DFT results

| Compound | System | Theory | Remark | Result |
|---|---|---|---|---|
| aqueous etch step in which H2O cleaves the Si-Si bond of SiH(GeH3)(SiH3)-SiH3 (cluster model of SiGe) | neat H₂O, direct path not via an adduct, 3 added explicit H₂O | r2SCAN-D4/SMD//B3LYP-D4 | this method missed its lab check | G(reactant complex) − G(separated reactants) at 25 °C 22.2 kJ/mol; Gibbs free energy of the transition state (Si–O formation, Si–Si cleavage and 4 H transfers) relative to the separated reactants at 25 °C 137.8 kJ/mol; Gibbs free energy change from the separated reactants to the product complex at 25 °C -26.4 kJ/mol |
| Si-O hydrolysis step in acidic wet etching of SiO2 (modeled by the Si(OH)3-OSi(OH)3 cluster) with aqueous H3O⁺ | 2 additional explicit H₂O, etchant at 1 mol L⁻¹, associative reaction path | r2SCAN-D4/SMD//B3LYP-D4 | this method missed its lab check; probably too high, as the hydronium must stay beside the bond | G(reactant complex) − G(separated reactants) at 25 °C 12.8 kJ/mol; Gibbs free energy of the intermediate (adduct) relative to the separated reactants at 25 °C 78.4 kJ/mol; Gibbs free energy of TS2 (Si–O bond cleavage with H transfer) relative to the separated reactants at 25 °C 82.2 kJ/mol; Gibbs free energy change from the separated reactants to the product complex at 25 °C 34.9 kJ/mol |
| reaction of Si(OSiH3)2(OH)–OSiH3 (model compound for SiO2) with H3PO4 and the H3O⁺ ion that cleaves the Si–O linkage in water | associative mechanism, 3 additional explicit waters, preformed etchant complex at 1 mol/L | ωB97M-V/C-PCM//B3LYP-D4 | this method missed its lab check | G(reactant complex) − G(separated reactants) at 25 °C 28.4 kJ/mol; Gibbs free energy of the first transition state (Si-O bond formation) relative to the separated reactants at 25 °C 60.2 kJ/mol; Gibbs energy change from the separated reactants to the first intermediate (adduct) at 25 °C 57.0 kJ/mol; ΔG‡(TS2, H transfer) measured from the separated reactants at 25 °C 76.3 kJ/mol; relative Gibbs energy of the adduct INT2 (25 °C, separated reactants as zero) 63.8 kJ/mol; relative free energy ΔG of the adduct INT3 at 25 °C with the separated reactants as reference 60.3 kJ/mol |
| aqueous oxidation of the Ge-Ge bond of GeH3-GeH3 (a cluster model of germanium) by peracetic acid | one-step oxidation pathway at c_etchant = 1 M, model with 3 additional explicit H₂O | ωB97M-V/C-PCM//B3LYP-D4 | this method missed its lab check | G(reactant complex) − G(separated reactants) at 25 °C 38.0 kJ/mol; Gibbs free energy change from the separated reactants to the product complex at 25 °C -319.7 kJ/mol |